compound & case & functional & remark & activation barrier from the separately adsorbed reactants [eV] \\
\hline
reaction Ru(acac)2(CO)2* + O* → Ru(acac)2(CO)* + CO2* on Ru(10-15) & acac: acetylacetonate & optB88-vdW//rev-vdW-DF2 & the same calculation in rev-vdW-DF2 missed its lab check; only an estimate, as no saddle converged & 1.57 \\
elementary step CH$_{3}$CHO* + O* → CH$_{3}$CO* + OH* on Mo(110) & - & r2SCAN+rVV10//rev-vdW-DF2 & the same calculation in rev-vdW-DF2 missed its lab check; a lower path, on which other bonds change too, may exist & 1.57 \\